Within r2SCAN meta-GGA, hexagonal VP in P$\bar{6}$m2, hexagonal is found to have a lowest principal value of ρ$_e$-ph at room temperature from the r2SCAN functional of 17.48 μΩ·cm, a ρ$_{max}$/ρ$_{min}$ over crystal directions in r2SCAN of 1.95, an electrical resistivity due to phonon scattering at 77 K, calculated with Ziman's formula and the r2SCAN functional of 1.52 μΩ·cm, a phonon-limited temperature coefficient of resistivity α (300 K) of 0.44 % per K, a Drude relaxation time at room temperature (r2SCAN) of 36.1 fs and a r2SCAN plasma frequency of 2.29 eV.
cubic NaLi$_2$Sb in Fm$\bar{3}$m, cubic was studied in DD-r2SCANH with spin-orbit coupling, where its calculated bandgap energy equals 1.48 eV.
Within an independent-particle absorption spectrum (PBE, shifted to HSE06's gap), tetragonal KGaS$_2$ in I$\bar{4}$2d, tetragonal (gap: HSE06, wavelength: 1064, thickness: 500) is found to have an Abbe coefficient of 16.3.
Within r2SCAN+rVV10, orthorhombic Rb$_2$CrSe$_2$ in Immm, orthorhombic is found to have a vertical energy spacing from the valence band edge to the next band below of 0.94 eV, a smallest vertical gap to the next band up among states near the conduction band edge of 0.62 eV and a smallest energy separation to the next band among states near the valence band maximum of 0.39 eV.